Calculated properties

Q: What does binary-encounter-Bethe (BEB) theory on G0W0 levels//ωB97X-D3(BJ) give for gaseous PbMe4 (name: tetramethyllead) (remark: not checked against measurements; too low, as an outer core shell is left out)?
A: The electron-impact ionization rate coefficient (Maxwellian electrons, kT = 2 eV) is 5.7e-16 m³/s, the electron-impact ionization rate coefficient (Maxwellian electrons, kT = 3 eV) is 4.4e-15 m³/s, the electron-impact ionization rate coefficient (Maxwellian electrons, kT = 5 eV) is 2.7e-14 m³/s and the electron-impact ionization rate coefficient (Maxwellian electrons, kT = 10 eV) is 1.3e-13 m³/s.

Q: What does HSE06-D3(BJ)//r²SCAN+rVV10 with a ωB97M-V cluster correction give for the reaction O-SiHMe2* + NH3 → O-SiMe2(NH2)* + H2 (co-reactant's ligand exchange; following O-H* + SiH2Me2 → O-SiHMe2* + H2; the grafted Si is bonded to one O of the surface) on α-cristobalite SiO2(101) with a single-silanol density of 4.9 nm⁻² (1.63 nm² cell) (remark: r2SCAN+rVV10 missed its lab check on barriers)?
A: The activation barrier (from the adsorbed state) is 1.55 eV, the transition-state energy (relative to the separated reactants) is 0.88 eV and the reverse barrier (from the adsorbed products) is 1.81 eV.

Task: estimate the LAK on r²SCAN geometries result for an O atom (bonded to 4 Zn; 2.87 Å from the defect) at an O vacancy (charge 0; the missing O was bonded to 4 Zn; nearest metals Zn at 1.4 Å, Zn at 1.4 Å, Zn at 1.7 Å, Zn at 3.1 Å and Zn at 3.4 Å) in non-crystalline Ga-Zn oxide of metal composition Ga:Zn = 1:2 (remark: such values missed their lab check; a learned potential made the glass).
Answer: quadrupole coupling C_Q of ¹⁷O 1.87 MHz

Q: What does CCSD(T)//ωB97X-D3(BJ) give for the Pt(CO)2(PH3)⁺ + CO + 2e⁻ channel in electron ionization of gas-phase Pt(CO)3(PH3) (remark: not checked against measurements)?
A: The thermochemical threshold energy at 0 K is 8.33 eV.

Task: estimate the r²SCAN+rVV10 result for layered hexagonal (held flat) ZnO with Na on 4.17% of the cation sites and Al on 4.17% of the cation sites (stress-free, one quasi-random Zn44Na2Al2O48 cell).
Answer: effective coordination number of O 4.4 and mean bond length of O 2.017 Å

Task: estimate the harmonic transition-state theory on rev-vdW-DF2 result for the reaction CO* → C* + O* on Rh(211) precovered with 5.6 C per nm² (1.07 nm² cell) (remark: this method missed its lab check on clean surfaces' barriers; the layer has a lower arrangement that the search missed; the layer rearranges into a lower form than its reference).
Answer: log10 of the reaction probability per collision from the gas (300 °C, if the layer doesn't block it) -8.6

Task: estimate the HSE result for Hf_Al–Mg_Al in theta-Al2O3 in C2/m (charge -1, spin 1/2, on the Al site with 6 O at a mean 1.93 Å and the Al site with 6 O at a mean 1.93 Å, about C1 symmetry, nucleus: Hf with 6 O at 2.05 to 2.26 Å, part of the defect and with the most spin) (remark: hardly checked against measurements for such a metal; the orbital term is left out, and may be large; the isotropic part lacks core polarization).
Answer: principal ¹⁷⁷Hf hyperfine value (smallest in size) 190 MHz, principal ¹⁷⁷Hf hyperfine value (middle in size) 215 MHz and principal ¹⁷⁷Hf hyperfine value (largest in size) 230 MHz

Q: What does r²SCAN+rVV10//rev-vdW-DF2 give for the reaction (CH3)3CNH2* → CH3C(CH2)(CH3)NH2* + H* on Ru(0001) precovered with 1.3 hfac per nm² (1.59 nm² cell, hfac: hexafluoroacetylacetonate) (remark: the same calculation in rev-vdW-DF2 missed its lab check on clean surfaces' barriers)?
A: The activation barrier from the adsorbed reactant is 0.52 eV.

Task: estimate the B3LYP-D4/C-PCM with no outer waters result for the aqueous [B(C2H4NO2)(C2H5NO2)(OH)2] complex (tetrahedral, singlet, ligand bound by 1 amine N and 1 carboxyl O, protonated at amine N; ligand, in any protonation state: glycinate).
Answer: bond length from B to the ligand's carboxyl O 1.542 Å, bond length from B to the ligand's amine N 1.620 Å and bond length from B to hydroxide 1.424 Å

Task: estimate the rev-vdW-DF2//r²SCAN+rVV10 result for the reaction Al* + 3 F* + 3 Hacac(g) → Al vacancy + Al(acac)3(g) + 3 HF(g) at a top Al atom (originally bonded to 6 F) on α-AlF3(01-12) at the hexacoordinated surface site (1.92 nm² cell) (remark: r2SCAN+rVV10 missed its lab check on which materials etch).
Answer: overall reaction energy per atom removed 3.91 eV

Task: estimate the rev-vdW-DF2 result for the band of the bend of OH bonded to Ga and In (the higher in wavenumber of 2 such; one mode per cell) at the reacting site before the step O-H* + O-MoO2Cl* → (O)2MoO2* + HCl (earlier: MoO2Cl2 binds at O-H and loses Cl as HCl) on amorphous InGaZnO4 with 6.9 OH/nm² (1.2 nm² cell) (remark: such values missed their lab check in r2SCAN+rVV10; one small patch, and a learned potential made the glass).
Answer: harmonic wavenumber 1097 cm-1

Q: What does r²SCAN+rVV10 give for an O atom (in H2O; bonded to 2 H, and to In of the surface; donating an H bond to O) of reacted H2O2 (split into O (on P) and H2O (on In)) on clean InP(110) surface (coverage 0.68 per nm²) (remark: other products may be lower)?
A: The shortest bond length O-H is 0.97 Å, the longest bond length O-H is 1.02 Å, the bond length O-In (to the surface) is 2.25 Å, the hydrogen-bond length from H to its acceptor (donated to O) is 1.55 Å and the height above the adsorbate-free surface's top heavy atom is 1.1 Å.

Q: What does HSE give for a Ga vacancy near the interface of Al2O3 on As-terminated In0.5Ga0.5As(001) (5.4 Å into the In0.5Ga0.5As from interface 1, the upper As-terminated (001) face of In0.5Ga0.5As against Al2O3, at a site bonded to 4 As) (remark: one site in one model; the defect moves or rebonds away from this site; this method missed its lab check)?
A: The isotropic As-75 hyperfine coupling of the atom with the most spin (charge state 0) is 682.3 MHz.

Task: estimate the r²SCAN result for a Ga atom (bonded to 4 O; 3.25 Å from the defect) at an O vacancy with one H 3.1 Å away (charge -1; as H on metal; the missing O was bonded to 1 Ga and 2 Zn; the metals nearest to the vacant site are Zn at 1.6 Å, Ga at 1.6 Å, Zn at 2.2 Å, Zn at 2.6 Å and In at 3.3 Å) in amorphous In-Ga-Zn oxide (In:Ga:Zn = 2:1:1) (remark: such values missed their lab check; a learned potential made the glass; the structure isn't a minimum in HSE06; it may ionize in a larger cell; metals trap two of the electrons, and in HSE06 such forms are almost never as stable as charge +1; the sign means little, as η is near 1).
Answer: quadrupole coupling C_Q of ⁷¹Ga 9.8 MHz and field-gradient asymmetry η 0.92

Task: estimate the r²SCAN ΔSCF on HSE06 geometries result for a Si atom (bonded to 4 O at 1.58 to 1.84 Å; 3.2 Å from the defect's centre; 5.9 Å into the amorphous SiO2 from the other interface) at an O vacancy (charge +2; 4.6 Å into the amorphous SiO2 from the interface) in a stack of SiO2 on 4H-SiC(1-100) (remark: atoms' shifts narrowly missed their lab check; one small model of the interface; atoms move off their sites; a final state kept from drawing electrons into an empty level; the frozen core made Si's shifts 12% too large in test molecules; not converged with the cell's size).
Answer: core-level Si 2p binding-energy shift (relative to the same atom without the defect) 1.56 eV

Task: estimate the rev-vdW-DF2 result for an ordered monolayer of the thiol C6H5F9S (R-SH → RS* + ½ H2, R = 1H,1H,2H,2H-perfluorohexyl) on pristine TiN(100) (2.8 molecules per nm², 1 per cell) (remark: this kind of calculation missed its lab check; such changes were mostly too negative).
Answer: change in work function on coating 1.41 eV

Task: estimate the r²SCAN result for an O atom (bonded to 4 In; to 3 In without the defect; 2.70 Å from the defect) at interstitial H (charge -1; as H on metal; nearest metals In at 1.8 Å, In at 2.2 Å, In at 2.8 Å, Ga at 3.6 Å and In at 3.6 Å) in amorphous In-Ga-Zn oxide (In:Ga:Zn = 3:1:1) (remark: not checked against measurements; a learned potential made the glass; the structure isn't a minimum in HSE06; usually not the lowest form at this charge; includes a lasting rearrangement of the glass; without the cell's charged background, about 0.2 eV higher per unit of positive charge; with the core hole its sign may differ).
Answer: initial-state O 1s binding-energy shift (relative to its element's mean in the defect-free film) -0.89 eV and initial-state O 1s binding-energy shift (relative to the same atom without the defect) 0.04 eV

Task: estimate the RPBE//rev-vdW-DF2 result for the reaction Ni(tmeda)Cl2* → Ni(tmeda)Cl* + Cl* on Al-terminated NiAl(100) (tmeda: tetramethylethylenediamine) (remark: may be bound too weakly, as this method favours another spin; it probably has a faster way to split).
Answer: activation barrier from the adsorbed reactant 0.08 eV and energy of the transition state relative to the gas-phase reactant -3.22 eV

Task: estimate the r²SCAN+rVV10 result for P42/nmc-phase HfO2 whose cation sites are 6.25% Ba and whose O sites are 3.12% vacant, the vacancies compensating the dopant (clamped to the polar phase's (111) plane at 0% biaxial strain, in its own lowest orientation, one quasi-random Hf30Ba2O62 cell) (remark: not checked against measurements; the tetragonal cell is distorted, and is tetragonal only on average).
Answer: shortest edge of the pseudocubic cell 5.084 Å, middle edge of the pseudocubic cell 5.154 Å and longest edge of the pseudocubic cell 5.181 Å

Task: estimate the rev-vdW-DF2//r²SCAN+rVV10 result for hydroxylated m-ZrO2(001) (7.5 bridging OH/nm²) after adsorption of 5.6 HF/nm² (1.07 nm² cell) (remark: a lower structure may exist; a rebuilt layer, which a real surface needn't reach).
Answer: shift of the vacuum level from the unmodified surface (against the potential deep in the slab) -0.17 eV

Q: What does r²SCAN+rVV10 with HSE06 band edges give for a F_Te center in Bi3SbTe6 in R-3m (an ordered alloy, on the 3a site with 6 Bi neighbours at a mean 3.26 Å) (remark: spin-orbit coupling matters here, and is left out; this method missed its lab check)?
A: The transition level above valence band (+1/-1) is 0.55 eV and the transition level below conduction band (+1/-1) is 0.15 eV.

Q: What does RPBE on r²SCAN geometries give for vacancy-mediated Pt diffusion in V2N in P-31m (on V's site, paired with a vacancy of V) (remark: not checked against measurements)?
A: The solute-vacancy binding energy (positive if they attract) is 0.48 eV.

Task: estimate the HSE06 on r²SCAN+rVV10 geometries result for wurtzite AlN co-doped with Mg (8.33% of cation sites) and Ti (8.33% of cation sites) ((0001) film at -2% biaxial strain, one quasi-random Al40Mg4Ti4N48 cell, lowest unconstrained path found for polarization reversal in 48 formula units).
Answer: calculated band gap (at the transition state) 3.2 eV

Task: estimate the HSE result for an In-vacancy defect near the interface of pseudomorphically strained In0.5Ga0.5As on InP(001) (6.7 Å into the InP from interface 1, at a site bonded to 4 P) (remark: one site in one model; the defect moves or rebonds away from this site).
Answer: net spin moment (charge state +1) 0.00 μB and shortest distance across the vacancy, P-P (charge state +1) 2.25 Å